{"formula": "Na15Ag(CN2)8", "sg": "Cm, monoclinic", "xc": "HSE06", "calculated energy gap [eV]": 3.88}
{"formula": "Ge4Si5O18", "sg": "C2", "xc": "HSE06", "calculated energy gap [eV]": 6.58}